First-principles data

According to ωB97M-V/C-PCM//B3LYP-D4, the breaking of the B–F bond in aqueous [B(OH)₂F-F]⁻ by the OH⁻ ion (3 further explicit waters, etchant at 1 mol/L, dissociative path) (remark: this method missed its lab check; continuum solvation is poor at so high a charge) has a G(reactant complex) − G(separated reactants) at 25 °C of 28.1 kJ/mol, a Gibbs energy of the first transition state relative to the separated reactants (B-F breaks, 25 °C) of 68.1 kJ/mol, a ΔG(intermediate) vs. separated reactants (bond broken, site left vacant, 25 °C) of 33.9 kJ/mol, a ΔG(TS2, B–O formation + H transfer) vs. separated reactants at 25 °C of 72.8 kJ/mol and a G_rel of the product complex (25 °C, reference: infinitely separated reactants) of -3.9 kJ/mol. According to LC-ωPBE-D3(BJ)/SMD//B3LYP-D4, the aqueous cleavage of the Si-O bond of Si(OSiH3)2(SiH3)-OSiH3 (a cluster model of silicon's native oxide) by acid hydrolysis with H3O⁺ (3 further explicit waters, etchant at 1 mol/L, associative path) (remark: this method missed its lab check; probably too high, as the hydronium must stay beside the bond) has a G(reactant complex) − G(separated reactants) at 25 °C of 46.8 kJ/mol, a Gibbs energy of the addition intermediate at 25 °C measured from the isolated reactants of 92.7 kJ/mol, a relative Gibbs energy of TS2 (Si-O cleavage and H transfer, 25 °C, separated reactants = 0) of 96.0 kJ/mol and a G_rel of the product complex (25 °C, reference: infinitely separated reactants) of 55.8 kJ/mol. According to DLPNO-CCSD(T)/CBS//B3LYP-D4 plus ωB97M-V/SMD solvation, the Si-N cleavage reaction in the SiN_x wet etch by aqueous HF (model cluster Si(NH₂)₃-NH₂) (3 further explicit waters, etchant at 1 mol/L, associative path) (remark: this method missed its lab check) has a G(reactant complex) − G(separated reactants) at 25 °C of 3.2 kJ/mol, a Gibbs free energy of the first transition state (Si-F bond formation) relative to the separated reactants at 25 °C of 11.4 kJ/mol, a Gibbs energy of the addition intermediate at 25 °C measured from the isolated reactants of -50.2 kJ/mol, a Gibbs free energy change ΔG on going from the separated reactants to the second TS (Si–N scission) at 25 °C of -32.8 kJ/mol and a G_rel of the product complex (25 °C, reference: infinitely separated reactants) of -97.7 kJ/mol. According to r²SCAN-D4/SMD//B3LYP-D4, the aqueous cleavage of the Ge-O bond of Ge(OH)2F-OGe(OH)3 (a cluster model of GeO2) by H2O2 (keeping its O-O bond) (3 further explicit waters, etchant at 1 mol/L, associative path) (remark: this method missed its lab check) has a G(reactant complex) − G(separated reactants) at 25 °C of 3.1 kJ/mol, a free energy of TS1 (Ge–O formation with H transfer) relative to the isolated reactants at 25 °C of 19.8 kJ/mol, a Gibbs free energy at 25 °C of adduct intermediate Int1 referenced to the infinitely separated reactants of 6.3 kJ/mol, a ΔG of TS2 vs. separated reactants (H transfer, 25 °C) of 11.6 kJ/mol, a Gibbs energy ΔG of the 2nd intermediate (addition complex) relative to the infinitely separated reactants at 25 °C of 17.8 kJ/mol and a TS3 free energy vs. free reactants (Ge-O bond rupture, 25 °C) of 27.0 kJ/mol. According to DLPNO-CCSD(T)/CBS//B3LYP-D4 plus ωB97M-V/SMD solvation, the aqueous cleavage of the Si-O bond of SiF3-OB(OH)2 (a cluster model of borosilicate glass) by HF (3 further explicit waters, etchant at 1 mol/L, associative path) (remark: this method missed its lab check) has a G(reactant complex) − G(separated reactants) at 25 °C of 31.5 kJ/mol, a free energy of TS1 (Si–F formation with H transfer) relative to the isolated reactants at 25 °C of 38.8 kJ/mol, a Gibbs free energy at 25 °C of adduct intermediate Int1 referenced to the infinitely separated reactants of 2.6 kJ/mol, a ΔG(TS2, Si–O formation + H transfer) vs. separated reactants at 25 °C of 34.6 kJ/mol, a Gibbs energy ΔG of the 2nd intermediate (addition complex) relative to the infinitely separated reactants at 25 °C of 13.9 kJ/mol and a Gibbs free energy change for forming the third intermediate (adduct) from the isolated reactants at 25 °C of -2.0 kJ/mol. According to ωB97M-V/C-PCM//B3LYP-D4, acidic Ga–O hydrolysis (cluster: Ga(OH)F(H₂O)-OGa(OH)₂(H₂O), model for: Ga₂O₃, etchant: aq. H₃O⁺) (3 further explicit waters, etchant at 1 mol/L, hydrolysis) (remark: this method missed its lab check; includes the metal's uptake of water; the metal may hold too few waters; forms with a further bridge, which can be much lower, were left out) has a G(reactant complex) − G(separated reactants) at 25 °C of -10.0 kJ/mol, a ΔG(separated reactants → TS) at 25 °C for Ga–O rupture of 30.7 kJ/mol and a G_rel of the product complex (25 °C, reference: infinitely separated reactants) of 2.9 kJ/mol. At the r²SCAN-D4/SMD//B3LYP-D4 level, the aqueous cleavage of the Si-N bond of Si(OH)2-NH in the ring Si(OH)2NH(SiH2NH)2 (a cluster model of silicon nitride) by F⁻ (3 further explicit waters, etchant at 1 mol/L, associative path) (remark: this method missed its lab check) shows a G(reactant complex) − G(separated reactants) at 25 °C of 14.4 kJ/mol, a Gibbs free energy of the first transition state (Si-F bond formation) relative to the separated reactants at 25 °C of 42.6 kJ/mol, a Gibbs free energy at 25 °C of adduct intermediate Int1 referenced to the infinitely separated reactants of 39.7 kJ/mol, a ΔG of TS2 vs. separated reactants (H transfer, 25 °C) of 52.7 kJ/mol, a Gibbs energy ΔG of the 2nd intermediate (addition complex) relative to the infinitely separated reactants at 25 °C of 50.5 kJ/mol and a G_rel of the product complex (25 °C, reference: infinitely separated reactants) of -20.0 kJ/mol. At the LC-ωPBE-D3(BJ)/SMD//B3LYP-D4 level, the aqueous cleavage of the Si-O bond of Si(OSi(OH)3)(OH)2-OSi(OH)3 (a cluster model of SiO2) by F⁻ (3 further explicit waters, etchant at 1 mol/L, associative path) (remark: this method missed its lab check) shows a G(reactant complex) − G(separated reactants) at 25 °C of -7.4 kJ/mol, a Gibbs free energy of the first transition state (Si-F bond formation) relative to the separated reactants at 25 °C of 37.8 kJ/mol, a Gibbs energy of the addition intermediate at 25 °C measured from the isolated reactants of 16.0 kJ/mol, a Gibbs free energy change ΔG on going from the separated reactants to the second TS (Si–O scission) at 25 °C of 55.4 kJ/mol and a G_rel of the product complex (25 °C, reference: infinitely separated reactants) of 22.2 kJ/mol. According to LC-ωPBE-D3(BJ)/SMD//B3LYP-D4, the aqueous cleavage of the Sn-O bond of Sn(OH)3-OSn(OH)2CH3 (a cluster model of a tin-oxo resist) by OH⁻ (3 further explicit waters, etchant at 1 mol/L, hydrolysis) (remark: this method missed its lab check; includes the metal's uptake of water; the metal may hold too few waters; forms with a further bridge, which can be much lower, were left out) has a G(reactant complex) − G(separated reactants) at 25 °C of -69.7 kJ/mol, a ΔG(separated reactants → TS) at 25 °C for Sn–O rupture of -43.5 kJ/mol and a G_rel of the product complex (25 °C, reference: infinitely separated reactants) of -57.3 kJ/mol. According to ωB97M-V/SMD//B3LYP-D4, the aqueous oxidation of the Ge-Ge bond of GeH3-GeH3 (a cluster model of germanium) by HO2⁻ (3 further explicit waters, etchant at 1 mol/L, one-step oxidation) (remark: this method missed its lab check) has a G(reactant complex) − G(separated reactants) at 25 °C of 17.7 kJ/mol and a G_rel of the product complex (25 °C, reference: infinitely separated reactants) of -323.9 kJ/mol. According to ωB97M-V/C-PCM//B3LYP-D4, NH₃-mediated Si–O bond scission in the SiO₂ model cluster Si(OH)F₂-OSiH₃ in water (3 further explicit waters, etchant at 1 mol/L, associative path) (remark: this method missed its lab check) has a G(reactant complex) − G(separated reactants) at 25 °C of 1.0 kJ/mol, a Gibbs free energy of the first transition state (Si-N bond formation) relative to the separated reactants at 25 °C of 35.8 kJ/mol, a Gibbs free energy at 25 °C of adduct intermediate Int1 referenced to the infinitely separated reactants of 9.1 kJ/mol, a Gibbs energy of the Si–O bond-forming transition state (TS2) at 25 °C measured from the reactants at infinite separation of 42.2 kJ/mol, a Gibbs energy ΔG of the 2nd intermediate (addition complex) relative to the infinitely separated reactants at 25 °C of 26.8 kJ/mol and a Gibbs free energy of TS3 (3 H transfers) relative to the separated reactants at 25 °C of 64.5 kJ/mol. At the LC-ωPBE-D3(BJ)/SMD//B3LYP-D4 level, the breaking of the silicon–hydrogen bond of Si(OSiH₃)₃-H, a cluster mimicking the native oxide of silicon, by HCl in water (3 further explicit waters, etchant at 1 mol/L, its parts already together, direct path with no adduct) (remark: this method missed its lab check) shows a G(reactant complex) − G(separated reactants) at 25 °C of 29.5 kJ/mol, a transition-state Gibbs energy with respect to the separated reactants at 25 °C (Si-Cl bond forming, Si-H bond breaking, 2 hydrogen transfers) of 130.6 kJ/mol and a G_rel of the product complex (25 °C, reference: infinitely separated reactants) of -20.5 kJ/mol. According to r²SCAN-D4/SMD//B3LYP-D4, the aqueous cleavage of the Si-O bond of Si(CH3)3-OH (a cluster model of a low-k organosilicate) by HF (3 further explicit waters, etchant at 1 mol/L, direct path with no adduct) (remark: this method missed its lab check) has a G(reactant complex) − G(separated reactants) at 25 °C of 19.9 kJ/mol, a free energy of activation (ΔG‡) measured from the separate reactants for replacing the Si-O bond with Si-F at 25 °C of 97.8 kJ/mol and a G_rel of the product complex (25 °C, reference: infinitely separated reactants) of 2.7 kJ/mol. According to LC-ωPBE-D3(BJ)/SMD//B3LYP-D4, the aqueous cleavage of the Si-Si bond of Si(OH)3-SiH3 (a cluster model of silicon) by HF2⁻ (3 further explicit waters, etchant at 1 mol/L, associative path) (remark: this method missed its lab check) has a G(reactant complex) − G(separated reactants) at 25 °C of 14.1 kJ/mol, a Gibbs free energy of the first transition state (Si-F bond formation) relative to the separated reactants at 25 °C of 53.9 kJ/mol, a Gibbs energy of the addition intermediate at 25 °C measured from the isolated reactants of 34.8 kJ/mol, a ΔG‡ measured from the separated reactants at 25 °C (TS2: Si–Si scission and H transfer) of 69.6 kJ/mol and a G_rel of the product complex (25 °C, reference: infinitely separated reactants) of -106.0 kJ/mol. According to DLPNO-CCSD(T)/CBS//B3LYP-D4 plus ωB97M-V/SMD solvation, aqueous Ge-H hydrolysis of the SiGe model cluster Ge(SiH₃)₃-H by H2O (3 further explicit waters, in pure water, direct path with no adduct) (remark: this method missed its lab check) has a G(reactant complex) − G(separated reactants) at 25 °C of 22.5 kJ/mol, a Gibbs energy of the activated complex minus that of the isolated reactants at 25 °C (Ge–O formation and Ge–H rupture with transfer of hydrogen) of 216.3 kJ/mol and a G_rel of the product complex (25 °C, reference: infinitely separated reactants) of 39.2 kJ/mol. At the PBE0-D3(BJ)/SMD//B3LYP-D4 level, acidic Ta–O hydrolysis (cluster: TaO(OH)₂-OTaO(OH)₂, model for: Ta₂O₅, etchant: aq. H₃O⁺) (3 further explicit waters, etchant at 1 mol/L, hydrolysis) (remark: this method missed its lab check; includes the metal's uptake of water; the metal may hold too few waters; forms with a further bridge, which can be much lower, were left out) shows a G(reactant complex) − G(separated reactants) at 25 °C of -61.4 kJ/mol, a ΔG(separated reactants → TS) at 25 °C for Ta–O rupture of 10.2 kJ/mol and a G_rel of the product complex (25 °C, reference: infinitely separated reactants) of -0.1 kJ/mol.